At the PBEsol ΔSCF on r2SCAN+rVV10 geometries level, an O atom (in C4H10AlO4; bonded to O and C) of the adsorbed product of the step O-AlMe(OiPr)* + O3 → O-AlMe(OCMe2-OOOH)* (earlier: AlMe2(OiPr) monomer binds at O-H and loses Me as CH4) on hydroxylated α-Al2O3(0001), with 15.3 bridging OH per nm² (coverage 0.73 per nm²) (remark: its lab check passed, but had no case like this; the product may have lower forms; less sure, as electrons probably drifted into a level that the hole pulls down) shows a BE(O 1s) relative to E_vac of the surface prior to adsorption (single-line experimental calibration) of 537.54 eV and an O 1s BE shift from the substrate signal of 3.20 eV.
At the r2SCAN ΔSCF on r2SCAN+rVV10 geometries level, an O atom (in C3H9O3Ti; bonded to C and Ti, and to Ti of the surface) of the adsorbed product of the step O-H* + Ti(OMe)4 → O-Ti(OMe)3* + MeOH on TiO2(001) (anatase, hydroxylated, terminal OH at 4.7 nm⁻²) (coverage 0.78 per nm²) (remark: its lab check passed, but had no case like this; the real surface's full reconstruction is left out; the product may have lower forms) shows a BE(O 1s) relative to E_vac of the surface prior to adsorption (single-line experimental calibration) of 537.20 eV, an O 1s BE shift from the substrate signal of 1.55 eV, an initial-state term of ΔE_B(O 1s) relative to the substrate line of 0.55 eV and a final-state component of the O 1s CLS (referenced to the substrate line) of 1.00 eV.